First-principles data

| Formula | Symmetry | Case | Functional | Remark | Result |
|---|---|---|---|---|---|
| tetragonal Li2BaNb2O7 | I4/mmm | - | GW (G0W0 from r2SCAN) | - | calculated band gap 3.0 eV |
| cubic Rb2WBr6 | Fm-3m | - | hybrid DFT (HSE06) | - | calculated band gap 0.0 eV |
| Li2SnGeS4 | Cm | -0.5% biaxial strain in the (100) plane | hybrid DFT (HSE06) | - | calculated minimum direct energy gap 2.881 eV; ΔE vs. the undeformed cell 0.712 meV atom⁻¹; average in-plane stress (tensile positive) -0.417 GPa |
| tetragonal Ni9AlSn2 | I4/mmm | I4/mmm configuration, 56% heteroatomic pairs | PET-OMat-S (machine-learned potential) | - | total-energy difference E − E(ordered P4/mmm) 4.498 meV atom⁻¹ |
| monoclinic Fe7Co2Al3 | C2/m | - | EAM (force field) | - | incompressibility 143 GPa |
| monoclinic ordered Ru3Al2Si0.5Ge0.5 | C2/m | +1% [100] uniaxial strain | TPSS | - | electronic density of states near the Fermi level (within about 0.4 eV) 0.575 states/eV per atom; ΔE vs. the undeformed cell 1.285 meV atom⁻¹; uniaxial stress σ (positive in tension) 3.145 GPa |
| tetragonal tantalum monophosphide | I4_1md | - | hybrid DFT (HSE06) | - | E_form -1.1 eV atom⁻¹ |
| rhombohedral AuVSe2 | R-3m | at 15 gigapascals | SG4 | - | electronic density of states near the Fermi level (within about 0.2 eV) 0.405 states/eV per atom; average band velocity magnitude at E_F 3.807 10⁵ m/s |
| monoclinic ditantalum pentoxide | C2/m | +2.4% [001] uniaxial strain, lateral dimensions fixed | hybrid DFT (HSE06) | - | average nearest-neighbor distance 1.875 Å; d_min(Ta–first shell) 1.851 Å; maximum distance from Ta to its first-shell neighbors 2.071 Å |
| monoclinic ordered In0.75Ga0.25S | Cm | (100)-plane biaxial strain: +2% | HSE06+D3(BJ) | - | calculated band gap 1.3 eV |
| tetragonal ordered InAs0.875Sb0.125 | P-4m2 | +3.6% (001) biaxial strain, out-of-plane dimension fixed | DFT-PBEsol | - | ΔE vs. the undeformed cell 25.02 meV atom⁻¹; average in-plane stress (tensile positive) 3.572 GPa |
| tetragonal K2LaNb5O15 | P4/mbm | (001)-plane biaxial strain: -2.4% | DFT-PBEsol | doubtful: two programs disagree under PBEsol | hole effective mass m_h* harmonically averaged over directions 3.287 m_0 |
| orthorhombic HfTaNbWSi2 | Ama2 | - | PBEsol+DMFT | - | largest long-lived d-shell local moment in the paramagnetic state 0.103 Bohr magnetons; maximum short-time (τ = 0) d-shell moment 1.726 Bohr magnetons; m*/m_band 1.028 |
| tetragonal WPt4 | I4/m | - | SCAN | - | electronic density of states near the Fermi level (within about 0.2 eV) 0.859 states/eV per atom |
| monoclinic AuSb3O6 | P2/m | at 5 gigapascals | PET-OMAD-S (machine-learned potential) | - | V/N 14 Å³ per atom |
| rhombohedral Al2B3N3P2 | R3m | - | MS0 | - | electronic density of states near the Fermi level (within about 0.2 eV) 0.125 states/eV per atom |